First-principles data

crystal & case & theory & remark & ΔE$_{TS}$ relative to the clean surface (gas-phase reference for both) [eV] \\
\hline
Ir(acac)(CO)$_2$* = Ir(acac)(CO)* + CO* on B-covered Ir(211), 2.2 B per nm² & 1.82 nm² cell, acac: acetylacetonate & r2SCAN+rVV10//rev-vdW-DF2 & the same calculation in rev-vdW-DF2 missed its lab check on clean surfaces' barriers; it binds differently on the clean surface & 1.20 \\
F loss from WOF$_4$* to give WOF$_3$* and F* on the Si-terminated (112) facet of tetragonal-phase WSi$_2$ already covered by 14.5 F adatoms per nm² & 1.24 nm² cell & rev-vdW-DF2 & this method missed its lab check on clean surfaces' barriers; the layer has a lower arrangement that the search missed; the surface itself rearranges; the layer rearranges into a higher form than its reference, and a lower one may exist; may include a further rebuilding of the surface; it binds differently on the clean surface; the clean surface's value is doubtful & 1.99 \\
the reaction Al(CH3)3* → Al(CH3)2* + CH3* on Rh(111) precovered with 1.3 hfac per nm² & 1.57 nm² cell, hfac: hexafluoroacetylacetonate & r2SCAN+rVV10//rev-vdW-DF2 & the same calculation in rev-vdW-DF2 missed its lab check on clean surfaces' barriers; the slab's lower magnetic state isn't used; the clean surface's cell may differ in width & 0.04 \\
the reaction AlH(CH3)2* → AlH(CH3)* + CH3* on Al-terminated Al3Ti(110) precovered with 3.6 N(CH3)2 per nm² & 1.4 nm² cell & rev-vdW-DF2 & this method missed its lab check on clean surfaces' barriers; the saddle has no imaginary mode on a rigid slab; the layer rearranges into a higher form than its reference, and a lower one may exist; it binds differently on the clean surface; the clean surface's value is doubtful & 0.39 \\
CoH(PF$_3$)$_4$* + H* → Co(PF$_3$)$_4$* + H$_2$* at the Si-terminated (111) facet of CoSi$_2$ with 8.1 H per nm² already preadsorbed & 1.49 nm² cell & rev-vdW-DF2 & this method missed its lab check on clean surfaces' barriers; the layer has a lower arrangement that the search missed; the clean surface's cell may differ in width; the clean surface's value is doubtful; further bonds break past the saddle & -0.61 \\
the reaction Ti(CH3)Cl3* → Ti(CH2)Cl3* + H* on Si-terminated C54-TiSi2(111) precovered with 17.6 H per nm² & 1.36 nm² cell & r2SCAN+rVV10//rev-vdW-DF2 & the same calculation in rev-vdW-DF2 missed its lab check on clean surfaces' barriers; the layer has a lower arrangement that the search missed; the surface itself rearranges; the layer rearranges into a higher form than its reference, and a lower one may exist; the search may have missed a lower arrangement of the layer; may include a further rebuilding of the surface; the clean surface was searched harder than the layer & 0.85 \\
dissociation of adsorbed SiH$_3$N(CH$_3$)$_2$ into adsorbed N(CH$_3$)$_2$ and SiH$_3$ on the Ru/Si-terminated (110) surface of CsCl-structured RuSi bearing 14.4 Si atoms per nm² & 0.97 nm² cell & rev-vdW-DF2 & this method missed its lab check on clean surfaces' barriers; it binds differently on the clean surface & 0.82 \\
CH$_3$CH$_2$OH* → CH$_3$CHOH* + H* on Ru(0001) with 3.1 Me-amd per nm² & 1.59 nm² cell, Me-amd: N,N'-dimethylacetamidinate & rev-vdW-DF2 & this method missed its lab check on clean surfaces' barriers; it binds differently on the clean surface; the clean surface's cell may differ in width & 0.81 \\